1. LaZnAsO (R-3m): r2SCAN+rVV10 formation energy per atom -2.1 eV/atom
2. Ca5La5Ge6 (Amm2): r²SCAN formation energy per atom -0.8 eV/atom